Calculations on aqueous [CrO2(O2)(OH)]⁻ (roughly trigonal bipyramidal, singlet, ligand bound by 2 O; ligand, in any protonation state: peroxide) with B3LYP-D4/C-PCM with no outer waters yield an O-H bond distance (most positive H) of 0.971 Å, a zero-point vibrational energy (ZPVE) of 66.8 kJ/mol and a co-ordination number of the chromium centre of 5. Calculations on aqueous [Sn(C2H4O2)(OH)(H2O)2]⁺ (distorted seesaw, singlet, ligand bound by 1 carboxyl O, protonated at carboxyl O; ligand, in any protonation state: acetate) with B3LYP-D4/C-PCM with no outer waters yield an O-H bond distance (most positive H) of 0.973 Å, a zero-point vibrational energy (ZPVE) of 320.3 kJ/mol and a co-ordination number of the tin centre of 4. With B3LYP-D4/C-PCM with no outer waters, we obtain for [InCl5(H2O)]²⁻(aq) (geometry: octahedral, multiplicity: 1) an O-H bond distance (most positive H) of 0.973 Å, a zero-point vibrational energy (ZPVE) of 75.1 kJ/mol and a co-ordination number of the indium centre of 6. With B3LYP-D4/C-PCM with no outer waters, we obtain for the [SiF3(OH)(H2O)] species in an aqueous medium (TBP geometry, singlet) an O-H bond distance (most positive H) of 0.974 Å, a zero-point vibrational energy (ZPVE) of 127.4 kJ/mol and a co-ordination number of the silicon centre of 5. With B3LYP-D4/C-PCM with no outer waters, we obtain for the aqueous species Ru(NO3)(H2O)5²⁺ (octahedral, doublet, ligand bound by 1 O; ligand, in any protonation state: nitrate) an O-H bond distance (most positive H) of 0.975 Å, a zero-point vibrational energy (ZPVE) of 382.1 kJ/mol and a co-ordination number of the ruthenium centre of 6. Calculations on aqueous [Zn(C2H3N)(H2O)5]²⁺ (octahedral, singlet, ligand bound by 1 N; ligand, in any protonation state: acetonitrile) with B3LYP-D4/C-PCM with no outer waters yield an O-H bond distance (most positive H) of 0.972 Å, a zero-point vibrational energy (ZPVE) of 440.6 kJ/mol and a co-ordination number of the zinc centre of 6. With B3LYP-D4/C-PCM with no outer waters, we obtain for [SnCl(OH)4(H2O)]⁻ in aqueous solution (geometry: octahedral, multiplicity: 1) an O-H bond distance (most positive H) of 0.972 Å, a zero-point vibrational energy (ZPVE) of 200.2 kJ/mol and a co-ordination number of the tin centre of 6. Calculations on [Ru(SO4)(H2O)5]+ in water (octahedral, doublet, ligand bound by 1 sulfuryl O; ligand, in any protonation state: sulfate) with B3LYP-D4/C-PCM with no outer waters yield an O-H bond distance (most positive H) of 0.974 Å, a zero-point vibrational energy (ZPVE) of 384.9 kJ/mol and a co-ordination number of the ruthenium centre of 6. Calculations on aqueous [NiF3(H2O)3] (octahedral, doublet) with B3LYP-D4/C-PCM with no outer waters yield an O-H bond distance (most positive H) of 0.975 Å, a zero-point vibrational energy (ZPVE) of 213.1 kJ/mol and a co-ordination number of the nickel centre of 6. With B3LYP-D4/C-PCM with no outer waters, we obtain for aqueous [Ga(C6H4O2)2(H2O)]⁻ (trigonal bipyramidal, singlet, ligand bound by 4 phenolic O; ligand, in any protonation state: catecholate) an O-H bond distance (most positive H) of 0.973 Å, a zero-point vibrational energy (ZPVE) of 521.8 kJ/mol and a co-ordination number of the gallium centre of 5. Calculations on the [Ru(N2H4)(H2O)5]³⁺ complex in water (octahedral, doublet, ligand bound by 1 amine N; ligand, in any protonation state: hydrazine) with B3LYP-D4/C-PCM with no outer waters yield an O-H bond distance (most positive H) of 0.975 Å, a zero-point vibrational energy (ZPVE) of 491.8 kJ/mol and a co-ordination number of the ruthenium centre of 6. With B3LYP-D4/C-PCM with no outer waters, we obtain for the aqueous species Hf(C2O4)(H2O)6²⁺ (square antiprismatic, singlet, ligand bound by 2 carboxyl O; ligand, in any protonation state: oxalate) an O-H bond distance (most positive H) of 0.972 Å, a zero-point vibrational energy (ZPVE) of 460.5 kJ/mol and a co-ordination number of the hafnium centre of 8. With B3LYP-D4/C-PCM with no outer waters, we obtain for [BiF(OH)(H2O)3]+ in water (distorted tetragonal pyramidal, singlet) an O-H bond distance (most positive H) of 0.973 Å, a zero-point vibrational energy (ZPVE) of 224.0 kJ/mol and a co-ordination number of the bismuth centre of 5. Calculations on [NiF3(H2O)3]⁻ in aqueous solution (oct., spin mult. 3) with B3LYP-D4/C-PCM with no outer waters yield an O-H bond distance (most positive H) of 0.971 Å, a zero-point vibrational energy (ZPVE) of 203.3 kJ/mol and a co-ordination number of the nickel centre of 6. Calculations on the [Cu(HPO4)(H2O)4] species in an aqueous medium (square pyramidal, doublet, ligand bound by 1 phosphoryl O, protonated at phosphoryl O; ligand, in any protonation state: phosphate) with B3LYP-D4/C-PCM with no outer waters yield an O-H bond distance (most positive H) of 0.972 Å, a zero-point vibrational energy (ZPVE) of 334.5 kJ/mol and a co-ordination number of the copper centre of 5. With B3LYP-D4/C-PCM with no outer waters, we obtain for aqueous [In(C4H5O4)(OH)(H2O)4]⁺ (octahedral, singlet, ligand bound by 1 carboxyl O, protonated at carboxyl O; ligand, in any protonation state: succinate) an O-H bond distance (most positive H) of 0.973 Å, a zero-point vibrational energy (ZPVE) of 540.8 kJ/mol and a co-ordination number of the indium centre of 6. Calculations on the aqueous species Cd(C2H3N3)(H2O)5²⁺ (octahedral, singlet, ligand bound by 1 ring N, protonated at ring N; ligand, in any protonation state: 1,2,4-triazole) with B3LYP-D4/C-PCM with no outer waters yield an O-H bond distance (most positive H) of 0.971 Å, a zero-point vibrational energy (ZPVE) of 474.9 kJ/mol and a co-ordination number of the cadmium centre of 6. Calculations on the aqueous species Ce(NH3)(OH)(H2O)6²⁺ (distorted square antiprismatic, doublet) with B3LYP-D4/C-PCM with no outer waters yield an O-H bond distance (most positive H) of 0.970 Å, a zero-point vibrational energy (ZPVE) of 496.0 kJ/mol and a co-ordination number of the cerium centre of 8. Calculations on aqueous [Zr(C3H2O4)(OH)3(H2O)]⁻ (distorted octahedral, singlet, ligand bound by 2 carboxyl O; ligand, in any protonation state: malonate) with B3LYP-D4/C-PCM with no outer waters yield an O-H bond distance (most positive H) of 0.970 Å, a zero-point vibrational energy (ZPVE) of 299.6 kJ/mol and a co-ordination number of the zirconium centre of 6. Calculations on aqueous [Ga(NH2OH)(H2O)5]³⁺ (octahedral, singlet, ligand bound by 1 O on N, protonated at amine N; ligand, in any protonation state: hydroxylamine) with B3LYP-D4/C-PCM with no outer waters yield an O-H bond distance (most positive H) of 0.974 Å, a zero-point vibrational energy (ZPVE) of 449.8 kJ/mol and a co-ordination number of the gallium centre of 6. With B3LYP-D4/C-PCM with no outer waters, we obtain for the aqueous species Ga(C2HO4)(H2O)5²⁺ (octahedral, singlet, ligand bound by 1 carboxyl O, protonated at carboxyl O; ligand, in any protonation state: oxalate) an O-H bond distance (most positive H) of 0.974 Å, a zero-point vibrational energy (ZPVE) of 433.6 kJ/mol and a co-ordination number of the gallium centre of 6. Calculations on the aqueous species Cu(C3H10N2)(H2O)3²⁺ (square pyramidal, doublet, ligand bound by 2 amine N; ligand, in any protonation state: 1,3-diaminopropane) with B3LYP-D4/C-PCM with no outer waters (remark: a structure keeps a stray imaginary mode) yield an O-H bond distance (most positive H) of 0.972 Å, a zero-point vibrational energy (ZPVE) of 573.7 kJ/mol and a co-ordination number of the copper centre of 5. Calculations on [Cu(OH)3(H2O)]⁻ in aqueous solution (square planar, doublet) with B3LYP-D4/C-PCM with no outer waters yield an O-H bond distance (most positive H) of 0.971 Å, a zero-point vibrational energy (ZPVE) of 161.7 kJ/mol and a co-ordination number of the copper centre of 4. Calculations on the aqueous species In(C3H5O3)(H2O)4²⁺ (octahedral, singlet, ligand bound by 1 alcohol OH and 1 carboxyl O, protonated at coordinated alcohol O; ligand, in any protonation state: L-lactate) with B3LYP-D4/C-PCM with no outer waters yield an O-H bond distance (most positive H) of 0.974 Å, a zero-point vibrational energy (ZPVE) of 482.1 kJ/mol and a co-ordination number of the indium centre of 6.